DFT results

[SG4] CaHfPd₆ in No. 123, barium-for-calcium substitution (BaCa), sublattice concentration 1/4: density of states within about 0.4 eV of the Fermi energy = 0.577 states/eV per atom
[PBEsol] In₃AlP₂Sb₂ in No. 6, tin-for-indium substitution (SnIn) (site 3 of 3), sublattice concentration 1/12: density of states within about 0.4 eV of the Fermi energy = 0.216 states/eV per atom
[LDA] NbIr in P4/mmm, Al substituting for Nb, 25% Al: density of states within about 0.4 eV of the Fermi energy = 0.681 states/eV per atom
[LDA] TiPt₄Se₅Te₅ in No. 156: density of states within about 0.4 eV of the Fermi energy = 0.439 states/eV per atom, maximum site-projected spin moment = 0.003 Bohr magnetons
[r2SCAN] MnFe6CoB4 in Cmm2, neutral C interstitial, 36-atom cell: density of states within about 0.4 eV of the Fermi energy = 0.468 states/eV per atom, spin polarization near the Fermi level = -34.64 %, cell spin magnetic moment = 52.25 Bohr magnetons, maximum site-projected spin moment = 2.803 Bohr magnetons
[HSE06] Ti₄WIn₃ in No. 123, neutral tungsten-on-indium antisite (WIn) (13-fold site), periodic cell with 32 atoms: density of states within about 0.4 eV of the Fermi energy = 0.507 states/eV per atom
[HSE06] ZrCo₄Pd in No. 216: density of states within about 0.4 eV of the Fermi energy = 0.462 states/eV per atom, spin polarization near the Fermi level = -23.11 %, maximum site-projected spin moment = 1.908 Bohr magnetons
[r2SCAN+SOC] Sn₃Ge₇Si₂ in No. 156, aluminum-for-tin substitution (AlSn) (next to 1 Ge and 3 Sn), sublattice concentration 1/9 (remark: doubtful): density of states within about 0.4 eV of the Fermi energy = 0.083 states/eV per atom
[r2SCAN] Cu₂CoRhAl₇ in No. 5: density of states within about 0.4 eV of the Fermi energy = 0.293 states/eV per atom, Cu₂Co₂Al₇–Cu₂Rh₂Al₇ mixing energy (C2/m endmembers as reference) = 5.227 meV per atom
[PBEsol] YZnGa₂ in No. 123, neutral gallium-on-zinc antisite (GaZn), periodic cell with 32 atoms: density of states within about 0.4 eV of the Fermi energy = 0.334 states/eV per atom
[PBEsol] RuPd₃Si₄ in No. 6: density of states within about 0.4 eV of the Fermi energy = 0.279 states/eV per atom
[r2SCAN] ScHf₂Ga₉ in No. 123, neutral vacancy on the scandium sublattice (VSc), periodic cell with 48 atoms: density of states within about 0.4 eV of the Fermi energy = 0.328 states/eV per atom
[optB86b-vdW] Ta₄GaC₃ in No. 194, nitrogen-for-carbon substitution (NC) (site 1 of 2), 16.7% N doping: density of states within about 0.4 eV of the Fermi energy = 0.318 states/eV per atom
[mBEEF] CaAuIn in No. 62, lead-for-indium substitution (PbIn), 12.5% Pb doping: density of states within about 0.4 eV of the Fermi energy = 0.435 states/eV per atom
[HSE06] SnSTe in C2: density of states within about 0.4 eV of the Fermi energy = 0.178 states/eV per atom
[optPBE-vdW] CaAuBi in No. 36, magnesium-for-gold substitution (MgAu), sublattice concentration 1/8: density of states within about 0.4 eV of the Fermi energy = 0.295 states/eV per atom
[optB88-vdW] CaY₂Au₃ in No. 123, platinum-for-gold substitution (PtAu) (14-fold site), sublattice concentration 1/12: density of states within about 0.4 eV of the Fermi energy = 0.615 states/eV per atom
[r2SCAN] Pb₃Sn₂HgSe₆ in No. 2 (remark: doubtful: this method may have relaxed the cell to another structure than the given one): density of states within about 0.4 eV of the Fermi energy = 0.064 states/eV per atom
[PBEsol] Ba₅Ag₃ in No. 69, neutral helium interstitial (Heᵢ), periodic cell with 32 atoms: density of states within about 0.4 eV of the Fermi energy = 0.974 states/eV per atom
[MS0] Pd₂SeS₃ in No. 4, arsenic-for-selenium substitution (AsSe), sublattice concentration 1/4: density of states within about 0.4 eV of the Fermi energy = 0.196 states/eV per atom
[LAK] Ba₃CaRu₂O₉ in No. 164, iron-for-ruthenium substitution (FeRu), 25% Fe doping: density of states within about 0.4 eV of the Fermi energy = 0.043 states/eV per atom, cell spin magnetic moment = 0.013 Bohr magnetons, maximum site-projected spin moment = 2.627 Bohr magnetons
[HSE12] Ti₂Pt₂SSe₇ in No. 156, tellurium-for-selenium substitution (TeSe) (site 6 of 7), sublattice concentration 1/21: density of states within about 0.4 eV of the Fermi energy = 0.098 states/eV per atom
[PBEsol] InGaAlB₂Sb₅ in No. 8: density of states within about 0.4 eV of the Fermi energy = 0.083 states/eV per atom, InGaAl₃Sb₅–InGaB₃Sb₅ mixing energy (Cm endmembers as reference) = 41.85 meV per atom
[PBEsol] Ti5Ga2N3 in R-3m, neutral Ti vacancy (site 2 of 3), 40-atom cell: density of states within about 0.4 eV of the Fermi energy = 0.445 states/eV per atom
[HSE06] δ-AuSn in No. 194: density of states within about 0.4 eV of the Fermi energy = 0.301 states/eV per atom
[LDA] tetragonal diiron boride, oxygen-for-boron substitution (OB), 12.5% O doping: density of states within about 0.4 eV of the Fermi energy = 0.719 states/eV per atom, spin polarization near the Fermi level = -34.61 %, cell spin magnetic moment = 34.79 Bohr magnetons, maximum site-projected spin moment = 2.470 Bohr magnetons
[PBEsol] Hf₃Ta₄C₇ in No. 166, boron-for-carbon substitution (BC) (site 4 of 4), 14.3% B doping: density of states within about 0.4 eV of the Fermi energy = 0.259 states/eV per atom
[r2SCAN+rVV10] eta-Fe₅Si₃, iridium-for-iron substitution (IrFe) (8-fold site), sublattice concentration 1/20 (remark: doubtful: the cells may differ in a second way, such as a distortion that only some of them made, so their differences needn't come from the stated change): density of states within about 0.4 eV of the Fermi energy = 0.653 states/eV per atom, spin polarization near the Fermi level = -59.17 %, cell spin magnetic moment = 36.08 Bohr magnetons, maximum site-projected spin moment = 2.305 Bohr magnetons
[PBEsol] Sn₄S₃Se₂Te₃ in No. 8, gallium-for-tin substitution (GaSn) (next to 3 S, 2 Se and 1 Te), sublattice concentration 1/8: density of states within about 0.4 eV of the Fermi energy = 0.284 states/eV per atom
[WC] cubic palladium disulfide: density of states within about 0.4 eV of the Fermi energy = 0.590 states/eV per atom
[PBEsol] AuAg3 in I4/mmm, In substituting for Au, 1 in 8: density of states within about 0.4 eV of the Fermi energy = 0.269 states/eV per atom
[LDA] U₂Co₃Si in No. 194: density of states within about 0.4 eV of the Fermi energy = 1.592 states/eV per atom, maximum site-projected spin moment = 0.000 Bohr magnetons